Compound; Space group; Method; Bulk elastic modulus [GPa]
WMo2Mn; F-43m; MACE-MPA-0 (machine-learned potential); 250
GaLaGe; P6/mmm, hexagonal; MACE-MPA-0 (machine-learned potential); 67